{"compound": "(0001) surface of AlN with three fluorine atoms for every four outermost aluminum atoms", "system": "surface Al atom (bonded to 3 N, and to F of the adsorbate; 1.8 Å below the adsorbate-free surface's top heavy atom) beside intact adsorbed HF, coverage 1.00 per nm²", "method": "r²SCAN ΔSCF on r²SCAN+rVV10 geometries", "remark": "its lab check passed, but had no case like this; the slab has an unscreened polarization field; partly dissociated, with a bond stretched by over 18%; a bond of the surface opens", "final-state relaxation term in BE(Al 2p3/2) − BE(substrate Al 2p3/2) [eV]": 0.37}